[SiO(OH)$_{3}$]⁻ + C$_{7}$H$_{6}$O$_{3}$ = [Si(C$_{7}$H$_{4}$O$_{3}$)(OH)$_{3}$]⁻ + H$_{2}$O (aqueous), ligand, in any protonation state: salicylate by r²SCAN-D4/SMD//B3LYP-D4 with 12 explicit outer waters (remark: not checked against measurements, and ωB97M-V/SMD's mean absolute error on binding constants is 1.8 log units) → logarithm of the equilibrium constant (log_10 K) at 25 °C -0.1
Al$_{3}$YN$_{4}$ (Cm, no. 8), $\mathrm{W_{Y}}$, an ordered alloy by r2SCAN → r$_{min}$(W–N), charge state q = 0 1.95 Å, W displacement from the ideal lattice site, charge state 0 0.25 Å
amorphous indium gallium zinc oxide with an atomic ratio of In:Ga:Zn = 4:1:1, In atom (neighbours O at 2.06, 2.10, 2.10, 2.14 and 2.29 Å; nearest metal Ga at 3.06 Å; 5.05 Å from the defect) at an O vacancy (charge +1; the missing O was bonded to 4 In; nearest metals In at 2.2 Å, In at 2.3 Å, In at 2.5 Å, In at 2.7 Å and Ga at 3.3 Å) by HSE06 on r²SCAN geometries (remark: a learned potential made the glass; it may ionize in a larger cell; this form is never the stable one in HSE06) → l = 0 component of the spin population in the atom's PAW augmentation sphere 0.006 electrons, p-orbital spin population in the atom's PAW sphere 0.003 electrons, d spin density integrated over the atom's PAW sphere 0.000 electrons
the aqueous cleavage of the Ge-O bond of Ge(OH)3-OSiH3 (a cluster model of SiGe's oxide) by NH3, 3 further explicit waters, etchant at 1 mol/L, an alternative to the lowest path found, associative path by PBE0-D3(BJ)/SMD//B3LYP-D4 (remark: this method missed its lab check) → effective activation Gibbs energy at 25 °C (maximum rise above the lowest preceding minimum, reactants included) 74.0 kJ mol⁻¹
CH3F adsorbed on fluorinated monoclinic HfO2(-111), with 18.3 F per nm², coverage 0.76 per nm², intact by RPBE-D3//r²SCAN+rVV10 (remark: not checked against measurements; the surface is metastable, as it has a lower form; a bond of the surface opens) → adsorption energy E$_{ads}$ (negative = exothermic) -0.31 eV
Cl_i in a-In-Ga-Zn-O (In:Ga:Zn = 2:1:1), at a site where it rests at charge -1 as a chloride ion, with Cl bonded to Zn at 2.34 Å, Zn at 2.37 Å, Ga at 2.69 Å, Fermi level at the conduction band minimum, against ½Cl2 by DD-PBE0 (remark: a learned potential made the glass; not checked against measurements; one site in one model) → formation energy in charge state -1 -0.80 eV
gas-phase dissociation ReO3Me → ReO2Me + O by CCSD(T)//ωB97X-D3(BJ) (remark: not checked against measurements) → bond dissociation energy at 0 K 6.55 eV
the 180° domain wall on (21-30) in wurtzite Al0.500Ga0.500N, an IDB* with a kink every 2½ cells, whose step moves those kinks, one random arrangement of 216 sites by LDA on r²SCAN+rVV10 geometries (remark: not checked against measurements) → areal energy density of the domain wall 350 mJ/m²